First-principles data

Task: estimate the r2SCAN+rVV10 result for the band of the O-H stretch of OH bonded to Ru and Si (one mode per cell) at the reacting site after the step O-Ru(C5H5)* + H2O → O-Ru(OH)* + CpH (earlier: RuCp2 binds at O-H and loses Cp as CpH) on OH-terminated α-cristobalite SiO2(101) with 4.9 single Si-OH groups per nm² (supercell cross-section 1.6 nm²) (remark: not checked against measurements; the product may have lower forms).
Answer: infrared intensity (per cell, field normal to the surface) 34 km/mol